Simulation summary

Within transition-state theory with Eckart tunneling on ωB97M-V//ωB97X-D3(BJ), the gas-phase ligand exchange Pt(CH3)2(cod) + SiH3N(CH3)2 → Pt(N(CH3)2)(CH3)(cod) + SiH3CH3 (cod: 1,5-cyclooctadiene) (remark: not checked against measurements) is found to have a log10 per-collision reaction probability (HPL, 100 °C) of -29.6, a log10 per-collision reaction probability (HPL, 200 °C) of -25.1, a log10 per-collision reaction probability (HPL, 300 °C) of -22.2 and a log10 per-collision reaction probability (HPL, 400 °C) of -20.1. the homogeneous gas reaction in which ZrHCl3 and SiH4 swap ligands to yield ZrH2Cl2 and SiH3Cl was studied in transition-state theory with Eckart tunneling on ωB97M-V//ωB97X-D3(BJ) (remark: not checked against measurements), where its log10 per-collision reaction probability (HPL, 100 °C) equals -18.5, its log10 per-collision reaction probability (HPL, 200 °C) equals -15.6, its log10 per-collision reaction probability (HPL, 300 °C) equals -13.6 and its log10 per-collision reaction probability (HPL, 400 °C) equals -12.2. the homogeneous gas reaction in which SiF2(CH3)2 and Al(CH3)3 swap ligands to yield SiF(CH3)3 and Al(CH3)2F was studied in transition-state theory with Eckart tunneling on ωB97M-V//ωB97X-D3(BJ) (remark: not checked against measurements), where its log10 per-collision reaction probability (HPL, 100 °C) equals -14.1, its log10 per-collision reaction probability (HPL, 200 °C) equals -12.4, its log10 per-collision reaction probability (HPL, 300 °C) equals -11.3 and its log10 per-collision reaction probability (HPL, 400 °C) equals -10.5. the gas-phase protolysis Pt(CH3)(cod)Cl + HCl → Pt(cod)Cl2 + CH4 (cod: 1,5-cyclooctadiene) was studied in transition-state theory with Eckart tunneling on ωB97M-V//ωB97X-D3(BJ) (remark: this method missed its lab check on rates), where its log10 per-collision reaction probability (HPL, 100 °C) equals -16.5, its log10 per-collision reaction probability (HPL, 200 °C) equals -14.1, its log10 per-collision reaction probability (HPL, 300 °C) equals -12.4 and its log10 per-collision reaction probability (HPL, 400 °C) equals -11.2. the gas-phase oxygen transfer MoBr4 + N2O → MoOBr4 + N2 was studied in transition-state theory with Eckart tunneling on ωB97M-V//ωB97X-D3(BJ) (remark: this method missed its lab check on rates; spin-contaminated; needs a change of spin, so may be far slower; a path in another spin may be far faster; a far lower saddle may exist), where its log10 of the singlet-channel reaction efficiency k/k_coll at 100 °C in the high-pressure limit equals -24.8, its log10 of the singlet-channel reaction efficiency k/k_coll at 200 °C in the high-pressure limit equals -20.4, its log10 of the singlet-channel reaction efficiency k/k_coll at 300 °C in the high-pressure limit equals -17.5 and its log10 of the singlet-channel reaction efficiency k/k_coll at 400 °C in the high-pressure limit equals -15.5. the reaction of Sb(N(CH3)2)3 with Al(CH3)3 in the gas phase to give Sb(N(CH3)2)2(CH3) and Al(N(CH3)2)(CH3)2 was studied in transition-state theory with Eckart tunneling on ωB97M-V//ωB97X-D3(BJ) (remark: not checked against measurements; overstated, as the saddle lies below the reactants), where its log10 per-collision reaction probability (HPL, 100 °C) equals -5.9, its log10 per-collision reaction probability (HPL, 200 °C) equals -6.1, its log10 per-collision reaction probability (HPL, 300 °C) equals -6.2 and its log10 per-collision reaction probability (HPL, 400 °C) equals -6.2. Within transition-state theory with Eckart tunneling on ωB97M-V//ωB97X-D3(BJ), the gas-phase oxidative addition Pt(CH3)2(CO)2 + GeH4 → PtH(GeH3)(CH3)2(CO)2 (remark: this method missed its lab check on rates; may be far slower at low pressure) is found to have a log10 per-collision reaction probability (HPL, 100 °C) of -16.3, a log10 per-collision reaction probability (HPL, 200 °C) of -13.8, a log10 per-collision reaction probability (HPL, 300 °C) of -12.1 and a log10 per-collision reaction probability (HPL, 400 °C) of -10.9. the gas-phase silylation Sc(Me-amd)3 + SiH4 → Sc(Me-amd)2(SiH3) + HMe-amd (HMe-amd: N,N'-dimethylacetamidine, Me-amd: N,N'-dimethylacetamidinate) was studied in transition-state theory with Eckart tunneling on ωB97M-V//ωB97X-D3(BJ) (remark: not checked against measurements), where its log10 per-collision reaction probability (HPL, 100 °C) equals -20.4, its log10 per-collision reaction probability (HPL, 200 °C) equals -15.9, its log10 per-collision reaction probability (HPL, 300 °C) equals -13.7 and its log10 per-collision reaction probability (HPL, 400 °C) equals -12.2. the gas-phase abstraction Co(acac)2 + O → Co(CH3C(O)CHC(CH2)O)(acac) + OH (acac: acetylacetonate) was studied in transition-state theory with Eckart tunneling on ωB97M-V//ωB97X-D3(BJ) (remark: not checked against measurements; the pair may be trapped as a complex), where its log10 of the reaction probability per collision (100 °C, sextet path, high-pressure limit) equals -6.0, its log10 of the reaction probability per collision (200 °C, sextet path, high-pressure limit) equals -5.5, its log10 of the reaction probability per collision (300 °C, sextet path, high-pressure limit) equals -5.1 and its log10 of the reaction probability per collision (400 °C, sextet path, high-pressure limit) equals -4.8. the gas-phase protolysis Si(CH3)(OCH3)3 + CH3OH → Si(OCH3)4 + CH4 was studied in transition-state theory with Eckart tunneling on ωB97M-V//ωB97X-D3(BJ) (remark: this method missed its lab check on rates), where its log10 per-collision reaction probability (HPL, 100 °C) equals -28.7, its log10 per-collision reaction probability (HPL, 200 °C) equals -24.1, its log10 per-collision reaction probability (HPL, 300 °C) equals -21.0 and its log10 per-collision reaction probability (HPL, 400 °C) equals -18.8. Within transition-state theory with Eckart tunneling on ωB97M-V//ωB97X-D3(BJ), the gas-phase conversion of VOCl3 to VO(HCOO)Cl2 via protonolysis by HCOOH with release of HCl (remark: this method missed its lab check on rates) is found to have a log10 per-collision reaction probability (HPL, 100 °C) of -9.6, a log10 per-collision reaction probability (HPL, 200 °C) of -8.7, a log10 per-collision reaction probability (HPL, 300 °C) of -8.1 and a log10 per-collision reaction probability (HPL, 400 °C) of -7.6. the gas-phase reaction MoCp2 + Si(NH2)(OSiH3)3 → MoH(NHSi(OSiH3)3)Cp2 (second reactant: a molecular model of an amino group on oxide; surface modeled: silicon oxynitride) was studied in transition-state theory with Eckart tunneling on ωB97M-V//ωB97X-D3(BJ) (remark: not checked against measurements; needs a change of spin, so may be far slower; another path, which needs no crossing of spins, may set the rate), where its log10 of the singlet-channel reaction efficiency k/k_coll at 100 °C in the high-pressure limit equals -14.3, its log10 of the singlet-channel reaction efficiency k/k_coll at 200 °C in the high-pressure limit equals -13.2, its log10 of the singlet-channel reaction efficiency k/k_coll at 300 °C in the high-pressure limit equals -12.3 and its log10 of the singlet-channel reaction efficiency k/k_coll at 400 °C in the high-pressure limit equals -11.7. Within transition-state theory with Eckart tunneling on ωB97M-V//ωB97X-D3(BJ), the gas-phase protolysis Al(CH3)2(OH) + H2O → Al(CH3)(OH)2 + CH4 (remark: this method missed its lab check on rates; overstated, as the saddle lies below the reactants) is found to have a log10 per-collision reaction probability (HPL, 100 °C) of -3.9, a log10 per-collision reaction probability (HPL, 200 °C) of -4.0, a log10 per-collision reaction probability (HPL, 300 °C) of -4.1 and a log10 per-collision reaction probability (HPL, 400 °C) of -4.1. Within transition-state theory with Eckart tunneling on ωB97M-V//ωB97X-D3(BJ), the Rh(Me-amd)(CO)2 + N2H4 → Rh(Me-amd)(NH2)2(CO)2 oxidative addition in the gas phase (Me-amd: N,N'-dimethylacetamidinate) (remark: this method missed its lab check on rates; spin-contaminated; may be far slower at low pressure) is found to have a log10 per-collision reaction probability (HPL, 100 °C) of -35.9, a log10 per-collision reaction probability (HPL, 200 °C) of -29.5, a log10 per-collision reaction probability (HPL, 300 °C) of -25.3 and a log10 per-collision reaction probability (HPL, 400 °C) of -22.4. Within transition-state theory with Eckart tunneling on ωB97M-V//ωB97X-D3(BJ), the gas-phase oxidative addition Mo(EtCp)2 + CH4 → MoH(EtCp)2(CH3) (remark: this method missed its lab check on rates; needs a change of spin, so may be far slower; another path, which needs no crossing of spins, may set the rate; may be far slower at low pressure) is found to have a log10 of the singlet-channel reaction efficiency k/k_coll at 100 °C in the high-pressure limit of -14.7, a log10 of the singlet-channel reaction efficiency k/k_coll at 200 °C in the high-pressure limit of -12.7, a log10 of the singlet-channel reaction efficiency k/k_coll at 300 °C in the high-pressure limit of -11.4 and a log10 of the singlet-channel reaction efficiency k/k_coll at 400 °C in the high-pressure limit of -10.4. Within transition-state theory with Eckart tunneling on ωB97M-V//ωB97X-D3(BJ), gas-phase abstraction from Hf(CH3O)4 by atomic fluorine to form Hf(CH3O)3(HCHO) and HF (remark: not checked against measurements; in ωB97M-V at 300 °C it's limited by collisions, so only an upper bound; overstated, as the saddle lies below the reactants) is found to have a log10 per-collision reaction probability (HPL, 100 °C) of 0.0, a log10 per-collision reaction probability (HPL, 200 °C) of 0.0, a log10 per-collision reaction probability (HPL, 300 °C) of 0.0 and a log10 per-collision reaction probability (HPL, 400 °C) of 0.0.